(Zn, Ta)-codoped w-AlN with Zn on 8.33% and Ta on 4.17% of cation sites (stress-free, one quasi-random Al42Zn4Ta2N48 cell, single domain) was studied in PBEsol (remark: not checked against measurements), where its C11 equals 350 GPa, its C12 equals 135 GPa, its C13 equals 112 GPa, its C33 equals 319 GPa and its C44 equals 101 GPa. Within LDA, wurtzite AlN with 8.33% Y on the cation sublattice ((0001) film at +2% biaxial strain, one quasi-random Al44Y4N48 cell, single domain) (remark: not checked against measurements) is found to have a C11 of 323 GPa, a C12 of 122 GPa, a C13 of 116 GPa, a C33 of 267 GPa and a C44 of 113 GPa. Within r2SCAN, (Mg, Ti)-codoped w-AlN with Mg on 8.33% and Ti on 8.33% of cation sites ((0001) film at +1% biaxial strain, one quasi-random Al40Mg4Ti4N48 cell, single domain) (remark: not checked against measurements) is found to have a C11 of 351 GPa, a C12 of 127 GPa, a C13 of 112 GPa, a C33 of 284 GPa and a C44 of 117 GPa. Within r2SCAN, wurtzite ZnO with 50% Mg on the cation sublattice ((0001) film at -3% biaxial strain, one quasi-random Zn24Mg24O48 cell, single domain) (remark: not checked against measurements) is found to have a C11 of 219 GPa, a C12 of 130 GPa, a C13 of 109 GPa, a C33 of 253 GPa and a C44 of 37 GPa. polar orthorhombic (Pca21) ZrO2 with Ti on 3.12% of the cation sites (stress-free, one quasi-random Zr31TiO64 cell, single domain, axis 1 the long one and 3 along the polarization as counted from fluorite) was studied in HSE06 (remark: not checked against measurements), where its C11 equals 317 GPa, its C22 equals 393 GPa, its C33 equals 389 GPa, its C23 equals 123 GPa, its C13 equals 84 GPa and its C12 equals 116 GPa. HfO2 (polar orthorhombic Pca2₁) doped with Y on 6.25% of the cation sublattice and charge-balanced by vacancies on 1.56% of O sites ((111) film at 0% biaxial strain, one quasi-random Hf30Y2O63 cell, single domain, axis 1 the long one and 3 along the polarization as counted from fluorite) was studied in PBEsol (remark: not checked against measurements), where its C11 equals 371 GPa, its C22 equals 381 GPa, its C33 equals 378 GPa, its C23 equals 128 GPa, its C13 equals 117 GPa and its C12 equals 149 GPa. Within PBEsol, polar orthorhombic (Pca2_1) HfO2, Al on 6.25% of cation sites, Y on 6.25% of cation sites, compensating O vacancies on 3.12% of O sites (stress-free, one quasi-random Hf28Al2Y2O62 cell, single domain, axis 1 the long one and 3 along the polarization as counted from fluorite) (remark: not checked against measurements; the polar phase is strongly distorted) is found to have a C11 of 290 GPa, a C22 of 387 GPa, a C33 of 380 GPa, a C23 of 125 GPa, a C13 of 86 GPa and a C12 of 114 GPa. Within HSE06, (Zn, Si)-codoped w-Al0.67Sc0.33N with Zn on 4.17% and Si on 4.17% of cation sites (stress-free, one quasi-random Al28Sc16Si2Zn2N48 cell, single domain) (remark: not checked against measurements) is found to have a C11 of 308 GPa, a C12 of 146 GPa, a C13 of 133 GPa, a C33 of 209 GPa and a C44 of 99 GPa. Within r2SCAN, hexagonal wurtzite Al0.67Sc0.33N with 2.08% anion-site As doping (stress-free, one quasi-random Al32Sc16N47As cell, single domain) (remark: not checked against measurements) is found to have a C11 of 304 GPa, a C12 of 146 GPa, a C13 of 124 GPa, a C33 of 219 GPa and a C44 of 99 GPa. ZrO2 (polar orthorhombic Pca2₁) doped with Gd on 6.25% of the cation sublattice and charge-balanced by vacancies on 1.56% of O sites ((001) film at -2% biaxial strain, one quasi-random Zr30Gd2O63 cell, single domain, axis 1 the long one and 3 along the polarization as counted from fluorite) was studied in PBEsol (remark: not checked against measurements), where its C11 equals 343 GPa, its C22 equals 381 GPa, its C33 equals 405 GPa, its C23 equals 153 GPa, its C13 equals 125 GPa and its C12 equals 195 GPa. Sn-substituted Pca2₁ ZrO2, 18.8% of cation sites (stress-free, one quasi-random Zr26Sn6O64 cell, single domain, axis 1 the long one and 3 along the polarization as counted from fluorite) was studied in PBEsol (remark: not checked against measurements), where its C11 equals 228 GPa, its C22 equals 347 GPa, its C33 equals 329 GPa, its C23 equals 104 GPa, its C13 equals 42 GPa and its C12 equals 89 GPa. Within r2SCAN, polar orthorhombic (Pca21) HfO2 with Ce on 6.25% of the cation sites ((001) film at -3% biaxial strain, one quasi-random Hf30Ce2O64 cell, single domain, axis 1 the long one and 3 along the polarization as counted from fluorite) (remark: not checked against measurements) is found to have a C11 of 477 GPa, a C22 of 418 GPa, a C33 of 447 GPa, a C23 of 168 GPa, a C13 of 154 GPa and a C12 of 218 GPa. polar orthorhombic (Pca21) ZrO2 ((111) film at +3% biaxial strain, single domain, axis 1 the long one and 3 along the polarization as counted from fluorite) was studied in LDA (remark: not checked against measurements), where its C11 equals 303 GPa, its C22 equals 370 GPa, its C33 equals 368 GPa, its C23 equals 114 GPa, its C13 equals 86 GPa and its C12 equals 107 GPa. cation-deficient wurtzite ZnO with 4.17% of cation sites vacant to compensate La on 8.33% of cation sites (stress-free, one quasi-random Zn42La4O48 cell, single domain) was studied in LDA (remark: not checked against measurements), where its C11 equals 185 GPa, its C12 equals 114 GPa, its C13 equals 104 GPa, its C33 equals 210 GPa and its C44 equals 31 GPa. Within HSE06, HfO2 (polar orthorhombic Pca2₁) doped with Pr on 12.5% of the cation sublattice and charge-balanced by vacancies on 3.12% of O sites (stress-free, one quasi-random Hf28Pr4O62 cell, single domain, axis 1 the long one and 3 along the polarization as counted from fluorite) (remark: not checked against measurements; the polar phase is strongly distorted) is found to have a C11 of 278 GPa, a C22 of 393 GPa, a C33 of 378 GPa, a C23 of 128 GPa, a C13 of 74 GPa and a C12 of 112 GPa. Within HSE06, wurtzite BeO with 4.17% Zn on the cation sublattice (stress-free, one quasi-random Be46Zn2O48 cell, single domain) (remark: not checked against measurements) is found to have a C11 of 440 GPa, a C12 of 128 GPa, a C13 of 97 GPa, a C33 of 476 GPa and a C44 of 140 GPa.